Simulation summary

Compound & Symmetry & Functional & Result \\
\hline
Zr2WB4N & R-3m & DFT (r2SCAN) & density 8.74 g cm⁻³; energy relative to the most stable decomposition products 149 meV/atom; cohesive energy (E_coh) 7.03 eV per atom; electronic DOS g(E_F) 0.22 per eV per atom \\
GaTi2SiN5 & C2/c, #15 & DFT (r2SCAN) & theoretical band gap 1.43 eV \\
YAlB4(112) surface & P4/mmm, #123 & DFT (r2SCAN) & WF 4.14 eV \\
Zn2HfGeW2O12 & Pnc2 & r²SCANh & ΔH_f -2.34 eV per atom \\
Ta8Fe16Zn3Ge5 & P4/mmm, #123 & DFT (r2SCAN) & cell volume per atom 13.2 Å³/atom \\
Co2HfSnO6 & Pc, #7 & r²SCAN+U+rVV10 & ΔH_f -2.19 eV per atom \\
VCu3P2 & P-4m2, #115 & r²SCAN+rVV10 & density 6.10 g cm⁻³; cohesive energy (E_coh) 4.33 eV per atom; electronic DOS g(E_F) 0.315 per eV per atom \\
BaLaYMnO6 & Cmcm, #63 & r²SCAN+U & maximum local magnetic moment 2.53 Bohr magnetons; J_s 0.00 T; energy of the lowest non-ferromagnetic order relative to the ferromagnetic state -62.6 meV per magnetic atom \\
Hg3Bi2P4 & P-1, #2 & r²SCAN+rVV10 & density 8.34 g cm⁻³; energy relative to the most stable decomposition products 25 meV/atom; cohesive energy (E_coh) 2.37 eV per atom; electronic DOS g(E_F) 0.13 per eV per atom \\
Sr3Y2Sb4 & I-4 & DFT (r2SCAN) & magnetic moment per atom 0.00 μB/atom \\
BaMg3Cd2Bi4 & P-3m1, #164 & DFT (r2SCAN) & B_0 38 GPa \\
Sn7Ge3 & P1, #1 & DFT (r2SCAN) & cell volume per atom 31.3 Å³/atom \\